1. amorphous SiO2 with a surface OH density of 4.1 nm⁻², C atom (in C3H10N, which has no bond to the surface; bonded to 3 H and N) of reacted HNEtMe (turned into C3H10N (with H from the slab, with no bond to the surface)), coverage 0.69 per nm²: r²SCAN+rVV10 (remark: one small patch, and a learned potential made the glass; the surface is metastable, as it has a lower form; other products may be lower) d(C–H) 1.09 angstrom, d(C–N) 1.47 angstrom, perpendicular height above the outermost heavy atom of the adsorbate-free substrate 1.7 angstrom